Computed values

Al4BiLa3O12 (space group No. 229) by MACE-MPA-0 (machine-learned potential) (remark: doubtful: the cell and its end members may not have kept one structure) → ΔH_mix relative to LaAlO3 (Pm-3m) and BiAlO3 (Pm-3m) 4.424 meV/atom